Relaxed structures from a DFT study of a free-standing 1.78 nm thick (10-11) film of Ti (P63/mmc); 16 atomic layers, both faces Ti-terminated and cut 0.37 Å above the next layer

They can include metastable forms, forms that only their symmetry keeps from distorting, and reference structures, such as a clean host or a free molecule. Many lattices were held, and may come from another functional.

A film (16 Ti atoms), relaxed in PBEsol:
16
Lattice="2.9357 0 0 1.4679 5.2894 0 0 0 31" pbc="T T F"
Ti 2.988 1.412 7.775
Ti 1.475 3.808 8.17
Ti 1.515 0.278 9.821
Ti 2.924 2.685 10.222
Ti 1.469 4.288 12.033
Ti 1.453 1.432 12.409
Ti 2.927 3.066 14.209
Ti 2.918 0.207 14.595
Ti 1.455 1.847 16.391
Ti 2.919 4.278 16.779
Ti 2.921 0.623 18.578
Ti 1.452 3.055 18.952
Ti 2.921 4.659 20.763
Ti 2.917 1.775 21.162
Ti 1.453 3.535 22.817
Ti 1.448 0.642 23.211

A film (16 Ti atoms), relaxed in PBEsol:
16
Lattice="2.9357 0 0 1.4679 5.2894 0 0 0 31" pbc="T T F"
Ti 2.936 1.405 7.792
Ti 1.468 3.802 8.19
Ti 1.468 0.273 9.839
Ti 2.936 2.677 10.239
Ti 1.468 4.283 12.046
Ti 1.468 1.424 12.423
Ti 2.936 3.06 14.214
Ti 2.936 0.2 14.605
Ti 1.468 1.843 16.395
Ti 2.936 4.272 16.786
Ti 2.936 0.618 18.577
Ti 1.468 3.049 18.954
Ti 2.936 4.655 20.761
Ti 2.936 1.77 21.161
Ti 1.468 3.53 22.81
Ti 1.468 0.638 23.208

A film (16 Ti atoms), relaxed in r2SCAN:
16
Lattice="2.9357 0 0 1.4679 5.2894 0 0 0 31" pbc="T T F"
Ti 2.936 1.431 7.595
Ti 1.468 3.798 7.987
Ti 1.468 0.255 9.716
Ti 2.936 2.672 10.11
Ti 1.468 4.272 11.973
Ti 1.468 1.427 12.337
Ti 2.936 3.054 14.198
Ti 2.936 0.206 14.57
Ti 1.468 1.837 16.43
Ti 2.936 4.278 16.802
Ti 2.936 0.616 18.663
Ti 1.468 3.06 19.027
Ti 2.936 4.66 20.89
Ti 2.936 1.788 21.284
Ti 1.468 3.534 23.013
Ti 1.468 0.612 23.405

A film (16 Ti atoms, net moment 4.6 μB), relaxed in r2SCAN:
16
Lattice="2.9357 0 0 1.4679 5.2894 0 0 0 31" pbc="T T F"
Ti 2.936 1.344 7.609
Ti 1.468 3.869 8.006
Ti 1.468 0.244 9.733
Ti 2.936 2.689 10.07
Ti 1.468 4.27 11.969
Ti 1.468 1.429 12.341
Ti 2.936 3.06 14.202
Ti 2.936 0.207 14.568
Ti 1.468 1.836 16.432
Ti 2.936 4.272 16.798
Ti 2.936 0.614 18.659
Ti 1.468 3.062 19.031
Ti 2.936 4.643 20.93
Ti 2.936 1.799 21.267
Ti 1.468 3.463 22.994
Ti 1.468 0.699 23.391
